Computed values

ScPdGe (Pnma, #62) was studied in r²SCAN, where its states at the Fermi level per eV per atom of its element (Sc 3d) equals 0.72, its states at the Fermi level per eV per atom of its element (Pd 4d) equals 0.33, its states at the Fermi level per eV per atom of its element (Ge 4s) equals 0.019 and its states at the Fermi level per eV per atom of its element (Ge 4p) equals 0.49.

Hf5Ru4Al (P4/mmm) was studied in r²SCAN, where its resistivity times mean free path along worst axis equals 24.8 ×10⁻¹⁶ Ω m².